HSE06 predicts that the (C<sub>Si</sub>–As<sub>Si</sub>) defect complex in alpha-quartz silica (charge 0, spin 1/2, about C1 symmetry, nucleus: Si with 4 O at 1.61 to 1.62 Å, 3.18 Å from the atom with the most spin) (remark: this charge is never the stable one; the isotropic part lacks core polarization) has a ²⁹Si A-tensor principal component of least magnitude of -1.14 MHz, a ²⁹Si hyperfine parameter A<sub>2</sub> (principal values ordered by magnitude) of -1.39 MHz and a silicon-29 hyperfine interaction along the principal axis of strongest coupling of -7.12 MHz.
optB88-vdW//rev-vdW-DF2 predicts that the reaction MoF6* + SiCl3* → MoF5* + SiCl3F* on Si-terminated tetragonal MoSi2(112) (remark: the same calculation in rev-vdW-DF2 missed its lab check; the path may rise further; only an estimate, as no saddle converged; further bonds break past the saddle) has an activation energy relative to the separately adsorbed reactants of 0.64 eV.
r²SCAN+rVV10 gives an O atom (bonded to C) of intact adsorbed CoCp(CO)2 on OH-terminated amorphous Al<sub>2</sub>O<sub>3</sub> (7.2 OH nm⁻²) (adsorbed at a surface density of 0.90 × 10¹⁴ per cm²) (remark: one small patch, and a learned potential made the glass; the surface is metastable, as it has a lower form) an interatomic distance between bonded O and C atoms of 1.15 Å and a vertical distance above the highest heavy atom of the adsorbate-free surface of 2.9 Å.
RPBE//rev-vdW-DF2 gives the reaction Si(CH3)3(N(CH3)2)* → Si(CH3)2(N(CH3)2)* + CH3* on W(110) (remark: the reactant is unbound in this method, so this means little) a reaction barrier measured from the adsorbed reactant of 0.89 eV.
HSE06 on r²SCAN geometries gives an O atom (bonded to 1 In, 1 Ga and 2 Zn; 3.43 Å from the defect) at interstitial H (charge +1; as a hydroxyl; nearest metals Ga at 2.4 Å, Zn at 2.4 Å, Zn at 2.6 Å, Zn at 2.9 Å and Zn at 3.2 Å) in InGaZnO<sub>4</sub> (amorphous, quench rate = 270 K/ps) (remark: such values missed their lab check; a learned potential made the glass) a ¹⁷O quadrupole coupling constant (C_Q) of -2.11 MHz.
r²SCAN+rVV10 gives benzaldehyde adsorbed on Si(100)-(2×1), with one Cl on each dimer atom (coverage 0.85 per nm², reacted: its O on 1 Si, 1 of its C on 1 Si, inserted into a surface bond, and in the surface 1 Si-Si bond opened) (remark: not checked against measurements; other products may be lower) a reactive adsorption energy from the gas (negative if exothermic) of -0.97 eV.
r2SCAN predicts that F impurity at the bcc-Mo Σ13(510)[001] STGB (Γ = 1/0.76 atoms/nm²) (remark: only its sign was checked against measurements) has a Rice-Wang strengthening energy per solute atom (positive = strengthening, negative = embrittling), solute in its most stable site on either fracture surface of -2.81 eV and a change in ideal work of separation per area, solute in its most stable free-surface site on either side of -0.59 J/m^2.
HISS gives Y<sub>Si</sub> in beta-silicon nitride (P6<sub>3</sub>/m) (spin magnetic moments of 1 and 0 μB in charge states -2 and -3, respectively, metastable in charge state -2) (remark: one charge is never the lowest (negative U); this method missed its lab check) a (−3/−2) level relative to the valence band maximum of 5.59 eV and a (−3/−2) level's depth below the conduction band minimum of 1.03 eV.